First-principles data

Compound  Case  Method  Remark  Density of states at the Fermi level in cation plane 13 [per eV per cation]  Density of states at the Fermi level in cation plane 14 [per eV per cation]  Density of states at the Fermi level in cation plane 15 [per eV per cation]  Density of states at the Fermi level in cation plane 16 [per eV per cation]  Density of states at the Fermi level in cation plane 17 [per eV per cation]
short-circuited capacitor of tetragonal P4mm KNbO₃(001) with TiN(001) electrodes  17 cation planes thick, ending in KO, rock-salt TiN strained to fit the film, started as one domain, polarity named as it started, planes counted from the interface that the polarization points away from  r²SCAN+rVV10  not checked against measurements; the electrode is strained by up to 6.0%; the film split into two opposed domains, so its polarization and field are only means  0.0091  0.58  0.0067  0.55  0.016